trigonal ordered Cd0.125Hg0.125Zn0.75Te (space group P3m1) by Stillinger-Weber (force field) → bulk modulus 50 GPa
tetragonal Au4Zn (space group I4/mmm) by DFT (PBEsol) → bulk modulus 163 GPa
triclinic ordered LiCdBr0.5Cl2.5 (space group P1) by MACE-MPA-0 (machine-learned potential) → bulk modulus 30 GPa
monoclinic Ag2CdGeTe3Se (space group Cm) by MACE-MPA-0 (machine-learned potential) → bulk modulus 35 GPa
tetragonal ZrTiSi (space group P4/nmm) by DFT (PBEsol) → bulk modulus 142 GPa
rhombohedral Mo2WB6 (space group R-3m) by hybrid DFT (HSE06) → bulk modulus 322 GPa
orthorhombic WMoRu5Ag (space group Amm2) by SevenNet-0 (machine-learned potential) → bulk modulus 263 GPa
monoclinic Ta2W2CN3 (space group Pm) by MACE-MPA-0 (machine-learned potential) → bulk modulus 359 GPa
tetragonal Y3Si2 (space group P4/mbm) by hybrid DFT (HSE06) → bulk modulus 80 GPa
tetragonal Lu2ZrRh (space group P4/mmm) by DFT (PBEsol) → bulk modulus 89 GPa
tetragonal PdO (space group P42/mmc) by PET-OMAD-S (machine-learned potential) → bulk modulus 167 GPa
BeMg3S2Te2 (space group R3m) by PET-OMat-S (machine-learned potential) → bulk modulus 46 GPa
BaCdBiBr (space group R-3m) by DFT (PBEsol) → bulk modulus 31 GPa
rhombohedral Ba2Zn3 (space group R-3m) by hybrid DFT (HSE06) → bulk modulus 21 GPa
monoclinic Cd3AlGa2Sb3Te3 (space group Cm) by DFT (PBEsol) → bulk modulus 46 GPa
trigonal Ni2CuMg3 (space group P-3m1) by DFT (PBEsol) → bulk modulus 90 GPa
orthorhombic ordered Ga0.6Al0.4P0.6Sb0.4 (space group Imm2) by PET-OMat-S (machine-learned potential) → bulk modulus 62 GPa
tetragonal VGe2W3 (space group P4/mmm) by hybrid DFT (HSE06) → bulk modulus 240 GPa
monoclinic BaSrBi2O2Se3 (space group Cm) by SevenNet-l3i5 (machine-learned potential) → bulk modulus 31 GPa
Ag2AuCu2 (space group Cm) by EAM (force field) (remark: doubtful: it relaxed to a cell whose proportions differ from the given one's by over 8%) → bulk modulus 133 GPa
trigonal CsRb2Cl3 (space group P-3m1) by DFT-LDA → bulk modulus 21 GPa
ZnAsInS4 (space group Imma) by DFT (PBEsol) → bulk modulus 77 GPa
cubic ordered Ti0.5Zr0.5Zn (space group Fm-3m) by MACE-MPA-0 (machine-learned potential) → bulk modulus 100 GPa
orthorhombic ordered Cs0.75Rb0.25Sr0.5Ca0.5As (space group Fmm2) by DFT (PBEsol) → bulk modulus 21 GPa